compound; symmetry; system; functional; remark; result
a-InGaZnO (In:Ga:Zn = 2:1:3); -; O atom (bonded to 1 In, 1 Ga and 2 Zn at 1.93 to 2.13 Å), defect-free, quenched sample 3; r2SCAN; "such values missed their lab check; a learned potential made the glass"; "¹⁷O NMR quadrupolar coupling parameter C_Q 1.88 MHz; EFG asymmetry parameter η 0.86"
cubic NiAl; Pm-3m; random distribution of Cl on the Ni sublattice, 2.8 per 100 lattice sites, or 6% of the Ni sites; LDA on PBEsol geometries; -; Fermi-level DOS per atom 0.36 states/(eV atom)
reaction RuCl2(CO)3* → RuCl(CO)3* + Cl* on Ru/Si-terminated CsCl-type RuSi(110) with 3.1 N(CH3)2 per nm² preadsorbed; -; 0.97 nm² cell; rev-vdW-DF2; "the barrier may be too high, as the path starts above the reactants' lowest state; the surface itself rearranges"; "transition-state Ru–Cl bond length for the bond being broken 3.03 Å; magnitude of the TS imaginary frequency with the slab atoms held fixed 63 cm-1; net Bader charge of the adsorbate at the transition state -1.51 e; ZPE(TS) − ZPE(reactant state) -0.01 eV"
H–Ge(100)(2×1) with one Ge–H bond per dimer atom; -; "band of the antisymmetric Hf-N stretch of N bonded to two C and Hf (mixed with the rock of CH3 bonded to N; symmetric N-C stretch of CH3 bonded to N; 2 modes per cell) at the reacting site after the step Ge-H* + Hf(NMe2)4 → Ge-Hf(NMe2)3* + HNMe2, 1.3 nm² cell"; r2SCAN+rVV10; "not checked against measurements; the product may have lower forms"; out-of-plane IR intensity per cell 1.8 km/mol
cerium-doped wurtzite Zn0.67Mg0.33O (2.08% of the cation sites) with 2.08% compensating cation vacancies; -; stress-free, one quasi-random Zn30Mg16CeO48 cell, uniform polarization reversal through the layered hexagonal structure; PBEsol; "the same calculation in r2SCAN+rVV10 missed its lab check; probably an upper bound; real films switch at far lower fields"; "forward-switching intrinsic Ec, from the steepest gradient of the energy–polarization path 14.7 MV/cm; backward-switching intrinsic Ec, from the steepest gradient of the energy–polarization path 11.4 MV/cm"
α-cristobalite SiO2(101) with 4.9 single silanols per nm²; -; band of the antisymmetric C-H stretch of CH3 bonded to Si (4 modes per cell) at the reacting site after the step O-H* + SiMe3(NC4H8) → O-SiMe2(NC4H8)* + CH4, 1.6 nm² cell; PBEsol; "not checked against measurements; the product may have lower forms"; out-of-plane IR intensity per cell 3.3 km/mol
layered hexagonal AlN co-doped with 4.17 cat% Sr and 4.17 cat% Hf, held flat; -; stress-free, one quasi-random Al44Sr2Hf2N48 cell; r2SCAN; not checked against measurements; ΔE vs. wurtzite (B4) 246.2 meV per formula unit
a-InGaZnO (In:Ga:Zn = 1:4:1); -; "O atom (bonded to 3 Ga; 2.75 Å from the defect) (the higher in coupling of 2 such) at interstitial H (charge -1; as H on metal; nearest metals Ga at 1.7 Å, Zn at 1.8 Å, Ga at 2.8 Å, Ga at 3.0 Å and Ga at 3.1 Å)"; LAK on r2SCAN geometries; "such values missed their lab check; a learned potential made the glass; usually not the lowest form at this charge"; ¹⁷O NMR quadrupolar coupling parameter C_Q 4.15 MHz
Mg_Si defect 1.9 Å beneath the Co/Si-terminated (110) surface of CoSi2; -; -; r2SCAN+rVV10 on rescaled rev-vdW-DF2 geometries; the same calculation in rev-vdW-DF2 missed its lab check on pure metals; "substitution energy of Mg for Si relative to bulk Mg and bulk Si 1.56 eV; energy of the impurity at this site relative to the same kind of site 3.8 Å deep (negative means more stable here) 0.10 eV"
SiH3Cl* → SiH2Cl* + H*, Ni/Si-terminated NiSi(111), 1.9 Me-amd nm⁻² precoverage; -; 1.54 nm² cell, Me-amd: N,N'-dimethylacetamidinate; rev-vdW-DF2; "the layer rearranges into a higher form than its reference, and a lower one may exist; the search may have missed a lower arrangement of the layer; the barrier may be too low, as DFT didn't follow the whole path; getting through the layer probably has a higher barrier"; "transition-state Si–H bond length for the bond being broken 2.12 Å; magnitude of the TS imaginary frequency with the slab atoms held fixed 291 cm-1; net Bader charge of the adsorbate at the transition state -0.32 e; ZPE(TS) − ZPE(reactant state) -0.07 eV"
wurtzite ZnO co-doped with Na (16.7% of cation sites) and In (16.7% of cation sites); -; stress-free, one quasi-random Zn32Na8In8O48 cell; r2SCAN; "not checked against measurements; the gap is narrow, which makes responses unsure"; electromechanical coupling coefficient k_t² 16.1 %
Y diffusion along the coincidence interface of Rh(111) with O-terminated α-quartz SiO2(0001); -; matched at 13:4 surface cells, rotated by 13.9°, SiO2 strained by -1.5% and -1.5%; PBEsol; "the same calculation in r2SCAN missed its lab check; an idealized interface; metastable, as the host can rebuild around the defect; the defect probably lies lower away from the interface"; "Em^[-101] (Y interstitial/interstitialcy) 3.99 eV; Em^[1-21] (Y interstitial/interstitialcy) 3.99 eV"
gaseous Cu(nacnac)(C2H4); -; name: (N,N'-dimethyl-2,4-pentanediiminato)(ethylene)copper; PBE0-D3(BJ)//ωB97X-D3(BJ); "not checked against measurements; the ion is at best metastable"; "adiabatic EA (anion rearranges during geometry optimization) -0.61 eV; VDE (rearranged anion) 1.57 eV"
4H-SiC; P6_3mc; magnesium–aluminum defect pair (Mg_Si–Al_Si), in its lowest form at each charge; HSE06; "the spin is unsure; not checked against measurements"; "ΔEf (q = -1, EF = E_VBM) at a hydrostatic volume change ΔV/V0 = -1.5% 246 meV; ΔEf (q = -1, EF = E_VBM) at a hydrostatic volume change ΔV/V0 = +1.5% -245 meV; formation enthalpy change of the defect in charge state -1 with -2% equibiaxial strain in the (001) plane, Fermi energy at the valence-band edge 565 meV; formation enthalpy change of the defect in charge state -1 with +2% equibiaxial strain in the (001) plane, Fermi energy at the valence-band edge -772 meV; strain-induced shift in formation energy for the lowest-energy defect orientation, uniaxial stress along [100], -1% strain, q = -1, EF = E_VBM 36 meV; strain-induced shift in formation energy for the lowest-energy defect orientation, uniaxial stress along [100], +1% strain, q = -1, EF = E_VBM -205 meV"
3C-GaP; -; hydrogen–zinc defect pair (H_i–Zn_Ga), in its lowest form at each charge; r2SCAN; not checked against measurements; "P_min (q = 0), lowest principal value of the elastic dipole tensor Pij (P > 0 for expansion) 3.9 eV; intermediate eigenvalue of the elastic dipole tensor in charge state 0 (positive for lattice expansion) 3.9 eV; P1 in the 0 charge state (elastic dipole principal values ordered P1 ≥ P2 ≥ P3, positive for dilatation of the crystal) 6.6 eV"
one F atom on free-standing graphene with a C6-ring vacancy; -; where it lands; RPBE-D3(0) on r2SCAN+rVV10 geometries; -; "M_tot (spin) 1 Bohr magnetons; magnitude of the largest atomic moment opposing the main one, in its PAW sphere 0.52 Bohr magnetons; magnitude of the largest atomic moment in its PAW sphere 0.54 Bohr magnetons"
As replacing Al near the interface between an Al2O3 overlayer and cation-terminated In0.5Ga0.5As(001); -; 3.2 Å into the amorphous Al2O3 from interface 1, the upper cation-terminated (001) face of In0.5Ga0.5As against Al2O3, at a site bonded to 4 O, Fermi level at the VBM of In0.5Ga0.5As, against grey As and fcc Al; HSE06; "one site in one model; not converged with the cell's size; a hybrid's energy for a metal is a doubtful reference; not checked against measurements"; ΔEf, charge state 0 5.68 eV
excess Y atom in non-crystalline W2C; -; relaxed from the largest voids, mean over sites; r2SCAN; a learned potential made the glass; "net Bader charge on Y in the relaxed resting position 1.57 e; Bader atomic volume of Y in the relaxed resting position 12.7 Å3; magnetic moment of Y at rest (not at a saddle point) 0 Bohr magnetons; distance from Y to its nearest neighbor at rest 2.29 Å"
gas-phase ion-pair formation e⁻ + TaO(OH)(OtBu)2 → TaO(OtBu)2⁺ + OH⁻ + e⁻; -; -; r2SCAN-D4//ωB97X-D3(BJ); not checked against measurements; thermochemical threshold Eth(0 K) 10.64 eV
zinc-blende InP; F-43m; In on P's site, net spin 3 μB at charge +1 and 2 μB at charge 0; DD-r2SCAN; such values missed their lab check; "lattice relaxation energy in charge state +1, starting from the relaxed structure of charge state 0 0.25 eV; Huang–Rhys S of the final charge state +1 after a vertical transition at the geometry of charge state 0 17; energy of the effective phonon mode at charge +1, 1D configuration coordinate for the +1/0 transition 13 meV; lattice relaxation energy in charge state 0, starting from the relaxed structure of charge state +1 0.27 eV; Huang–Rhys S of the final charge state 0 after a vertical transition at the geometry of charge state +1 17; energy of the effective phonon mode at charge 0, 1D configuration coordinate for the +1/0 transition 15 meV"
bare hexagonal La2O3(0001); -; "Si atom (in SiH3; bonded to 3 H, and to O of the surface) of reacted Si2H6 (split into SiH3 (on O) and SiH3 (on La)), coverage 0.83 per nm²"; HSE06 ΔSCF on r2SCAN+rVV10 geometries; "its lab check passed, but had no case like this; other products may be lower; a little less sure, as it converged slowly"; Si 2p3/2 binding energy (referenced to the vacuum level of the adsorbate-free surface, calibrated to one measured line) 105.91 eV
excess B atom in non-crystalline W64B20N16; -; relaxed from the largest voids, mean over sites; r2SCAN; a learned potential made the glass; "net Bader charge on B in the relaxed resting position -0.36 e; Bader atomic volume of B in the relaxed resting position 7.9 Å3; magnetic moment of B at rest (not at a saddle point) 0 Bohr magnetons; distance from B to its nearest neighbor at rest 1.70 Å"
baddeleyite-type HfO2; -; scandium incorporated on the hafnium sublattice, charge +1, spin 1, about C1 symmetry, nucleus: Sc with 7 O at 2.11 to 2.21 Å, part of the defect, 2.16 Å from the atom with the most spin; HSE06; "not checked against measurements; a lower, rearranged state exists"; "CQ(⁴⁵Sc) 9.43 MHz; EFG asymmetry parameter η 0.87"
gas-phase dissociative electron attachment e⁻ + Mg(OiPr)2 → Mg(OiPr)⁻ + OiPr; -; -; B2GP-PLYP-D3(BJ)//ωB97X-D3(BJ); not checked against measurements; thermochemical threshold Eth(0 K) 2.97 eV
hexagonal Ta5N6; P6_3/mcm; iron interstitial; r2SCAN; -; "Fe Bader charge 1.04 e; local magnetic moment on Fe 2.93 Bohr magnetons; relaxation volume 5.9 Å3; nearest Fe–N separation 2.04 Å"
Hf0.75Zr0.25O2 in the tetragonal P42/nmc phase with 6.25% germanium substitution on the cation sublattice; -; stress-free, one quasi-random Hf23Zr7Ge2O64 cell; HSE06 on r2SCAN+rVV10 geometries; not checked against measurements; calculated bandgap energy (counting any defect levels) 6.00 eV
SrF2(111) slab; -; reaction Sr* + F* + HBr(g) → SrBr* + HF(g) at a top Sr atom (originally bonded to 7 F), 1.29 nm² cell; RPBE//r2SCAN+rVV10; not checked against measurements; ΔE_rxn for the ligand-uptake step -0.07 eV
amorphous In2O3; -; "In atom (bonded to 5 O; 3.75 Å from the defect) at an O vacancy holding one H (charge +1; as H on metal; the missing O was bonded to 4 In; nearest metals In at 2.0 Å, In at 2.1 Å, In at 2.2 Å, In at 2.9 Å and In at 3.5 Å)"; r2SCAN; "not checked against measurements; a learned potential made the glass; without the cell's charged background, about 0.2 eV higher per unit of positive charge; with the core hole its sign may differ"; "initial-state contribution to the In 1s binding energy shift from the average over In atoms in the defect-free film -0.18 eV; ΔEB(In 1s, initial state) with respect to the same site in the defect-free cell 0.03 eV"
reaction Co(iPr-amd)2(g) + 2 Al(CH3)3(g) → Co(s) + 2 Al(iPr-amd)(CH3)2(g) + 1/2 CH3CH2CH3(g) + 1/2 CH4(g); -; iPr-amd: N,N'-diisopropylacetamidinate; rev-vdW-DF2; this method missed its lab check, putting depositions too far uphill; "reaction energy (electronic) -5.26 eV; Gibbs reaction energy at 200 °C, all gases at 1 bar each -4.88 eV; Gibbs reaction energy at 300 °C, all gases at 1 bar each -4.83 eV; Gibbs reaction energy at 400 °C, all gases at 1 bar each -4.77 eV"
SF6 on clean Ni(111); -; coverage 1.20 per nm², intact; r2SCAN+rVV10; at best metastable, as a reacted form is lower in r2SCAN+rVV10; "surface preparation energy (distortion to the adsorption geometry) 0.00 eV; energy cost of distorting the adsorbate from its free geometry to its adsorbed geometry 0.00 eV; interaction term of the adsorption energy, with adsorbate and surface in their deformed geometries -0.29 eV; nonlocal vdW term of the adsorption energy -0.23 eV"
wurtzite InN; -; boron incorporated on the indium sublattice, charge +1, 1 unpaired electron, B relaxed off the site; PBEsol; "from a small supercell, whose images affect the defect strongly; the host's gap nearly or wholly closes in this functional; sensitive to a small gap between the defect's levels"; "on-site force constant of B along the softest direction 13.6 eV/Å²; B self-force constant in the principal direction of intermediate stiffness 22.5 eV/Å²; maximum principal value of the onsite force-constant tensor Φii of the boron atom 22.7 eV/Å²"
RhSi; Pnma; Ru migration by the vacancy mechanism, on Rh's site, paired with a vacancy of Rh, axes b < a < c; PBEsol on r2SCAN geometries; "not checked against measurements; activation energies built on it missed their lab check"; "diffusion barrier along [010] 2.90 eV; upper bound on Em for in-plane migration in (001) 3.07 eV; upper bound on the barrier to 3D long-range migration, Em 3.87 eV; maximum saddle-point energy of the dopant-moving jumps, with the lowest dopant–vacancy pair as zero 2.90 eV"